monoclinic Sc<sub>3</sub>InO<sub>6</sub> (Cm, monoclinic) by DFT (PBEsol) → calculated VBM–CBM gap 3.31 eV
tetragonal TiZrHfSiO<sub>8</sub> (I-4m2, tetragonal), biaxially strained by +0.8% in the (001) plane by DFT (PBE) → perpendicular strain ε<sub>⊥</sub> along the (001) normal -0.517 %